{"compound": "ZrTaIrZn", "space_group": "P4mm", "method": "DFT (PBEsol)", "volume per atom [Å³ per atom]": 17}
{"compound": "RbInPdO3", "space_group": "Imm2", "method": "MACE-MPA-0 (machine-learned potential)", "lowest zone-centre optic mode frequency (negative when imaginary) [cm-1]": -249.9}
{"compound": "Cs2ZrF4Br2", "space_group": "P4/mmm", "system": "+2% uniaxial strain along [001]", "method": "DFT (PBE)", "theoretical electronic band gap [eV]": 0.0}
{"compound": "orthorhombic Sb2SSeI2", "space_group": "Pmn21", "method": "PBE+D3(BJ)", "theoretical electronic band gap [eV]": 1.4}